DFT results

* HfZr5In6 in Immm, tantalum replacing zirconium (site 3 of 3), 1 in every 15 substituted: r2SCAN+SOC density of states N(E) averaged over approximately EF ± 0.4 eV 0.579 states/eV per atom